Computed values

Within LDA, tetragonal MgAg2SiSe4 (space group I-42m) is found to have a mean electron effective mass of 0.10 m_e. trigonal LaMnBiO6 (space group P312) was studied in MS0 (remark: not the ground state), where its mean electron effective mass equals 0.64 m_e. Within LDA, monoclinic Ra3Sr3SO5 (space group Cm) is found to have a mean electron effective mass of 0.28 m_e. tetragonal RbAlSe2 (space group I4/mcm) was studied in r²SCAN, where its mean electron effective mass equals 0.24 m_e. CdPb2HgSTe3 (space group Pm) was studied in LDA, where its mean electron effective mass equals 0.46 m_e. Within HSE06, tetragonal MgMoO4 (space group I41/amd) is found to have a mean electron effective mass of 1.49 m_e. Within PBEsol, monoclinic Li4AgAu3Se4 (space group C2/m) is found to have a mean electron effective mass of 0.27 m_e. Within OFR2, orthorhombic ZnCdBr4 (space group P2221) is found to have a mean electron effective mass of 0.39 m_e. orthorhombic SnSi4C5 (space group Imm2) was studied in AK13, where its mean electron effective mass equals 0.33 m_e. Within HLE17, orthorhombic Rb3CuI2 (space group Immm) (remark: doubtful) is found to have a mean electron effective mass of 1.23 m_e. LaPtBiO6 (space group P312) was studied in HSE06, where its mean electron effective mass equals 0.82 m_e. orthorhombic Na2S3 (space group Fdd2) was studied in rev-vdW-DF2 (remark: doubtful), where its mean electron effective mass equals 1.28 m_e. Within PBEsol, SrLuAgSe3 (space group C2/m) is found to have a mean electron effective mass of 0.36 m_e. MgZnSe2 (space group P3m1) was studied in r²SCAN, where its mean electron effective mass equals 0.16 m_e. Within PBEsol, monoclinic AgAlSeS (space group Cc) is found to have a mean electron effective mass of 0.16 m_e. Within TASK, cubic K2PbZnF6 (space group Fm-3m) is found to have a mean electron effective mass of 0.75 m_e.